Formula  Space group  System  Method  Result
Mg2ZrMnN4  No. 10  -  DFT-PBEsol  largest atomic spin magnetic moment 2.688 Bohr magnetons
MnCo2Sn  Fm-3m  +3% uniaxial strain along [110], other dimensions held  DFT-r2SCAN  tension-positive uniaxial stress 8.381 GPa
NaZnGa2  No. 63  -  MACE-MPA-0 (machine-learned potential)  softest optical mode frequency at q = 0 (negative if unstable) 66.71 cm⁻¹
Ru5Ir2Si2Ge2  No. 156  -  DFT-PBEsol  formation enthalpy -0.1 eV/atom